{"formula": "LaAgIn", "sg": "P-62m", "xc": "DFT (r2SCAN)", "450 nm reflectance [%]": 50, "550 nm reflectance [%]": 59, "633 nm reflectance [%]": 60, "650 nm reflectance [%]": 60}
{"formula": "orthorhombic BiIn2Te3", "sg": "Immm", "xc": "r2SCAN+rVV10", "In 5p orbital occupancy per atom": 1.5, "Te 5s orbital occupancy per atom": 1.7, "DOS-weighted average of E − E_F over occupied Te 5s states [eV]": -11.52, "Te 5p orbital occupancy per atom": 4.3, "DOS-weighted average of E − E_F over occupied Te 5p states [eV]": -3.17}
{"formula": "orthorhombic Ag4AuZn2", "sg": "Pbam", "xc": "DFT (r2SCAN)", "absorption cross section per particle volume (C_abs/V) for a small sphere immersed in water, 400 to 700 nm [μm²/μm³]": 19, "absorption cross section per particle volume (C_abs/V) for a small sphere immersed in water, 700 to 1350 nm [μm²/μm³]": 2.9}
{"formula": "LaAu5Ge2", "sg": "Immm", "xc": "DFT (r2SCAN)", "plasma energy [eV]": 4.57, "v_F,rms [×10⁵ m/s]": 6.94, "resistivity–mean free path product (ρλ) [×10⁻¹⁶ Ω m²]": 17.2, "minimum unscreened plasma frequency [eV]": 4.35, "plasma frequency along the direction where it is highest [eV]": 4.94, "resistivity scaling figure of merit ρλ for the best axis [×10⁻¹⁶ Ω m²]": 14.8}
{"formula": "monoclinic ZnInVCl6", "sg": "C2", "xc": "r2SCAN+U+rVV10", "m_e* (DOS) [m₀]": 1.6, "300 K effective density of conduction-band states N_C [per cm³]": 5e+19, "gap to the next-higher conduction band in the same spin channel [eV]": 1.44, "energy separation to the opposite-spin conduction band minimum [eV]": 1.32, "hole effective mass [m₀]": 0.88, "hole density-of-states effective mass [m₀]": 0.80}
{"formula": "L12 LuPt3", "sg": "Pm-3m", "xc": "DFT (r2SCAN)", "remark": "metallic, and in good metals electrons carry most of the heat", "K/G": 2.34, "P-wave velocity V_P [km s⁻¹]": 4.09, "S-wave velocity V_S [km s⁻¹]": 2.14, "mean acoustic wave velocity [km s⁻¹]": 2.39, "Debye temperature [K]": 279, "minimal lattice thermal conductivity (k_min) [W m-1 K-1]": 0.71}
{"formula": "Pt9Sn2Ge", "sg": "P4/mmm", "xc": "DFT (r2SCAN)", "ρλ product along the least favorable axis [×10⁻¹⁶ Ω m²]": 34.4}
{"formula": "trigonal NaTlSrF6", "sg": "P-31c", "xc": "DFT (r2SCAN)", "effective mass of conduction electrons within the a–b plane [m₀]": 0.87, "m_e*[001] [m₀]": 0.92}